First-principles data

## permingeatite (Cu3SbSe4)
r2SCAN meta-GGA results
resistivity at 300 K: 74.9 μΩ cm